Calculated properties

| Compound | Case | Theory | Work function (3.9 per nm²) [eV] | Mean Bader charge per adsorbate (3.9 per nm²) [e] | Work function (4.4 per nm²) [eV] | Mean Bader charge per adsorbate (4.4 per nm²) [e] | Work function (5.0 per nm²) [eV] | Mean Bader charge per adsorbate (5.0 per nm²) [e] |
|---|---|---|---|---|---|---|---|---|
| an adlayer of acac on Rh(100) | 1.82 nm² cell, acac: acetylacetonate | rev-vdW-DF2 | 3.90 | -0.58 | 4.55 | -0.53 | 4.65 | -0.49 |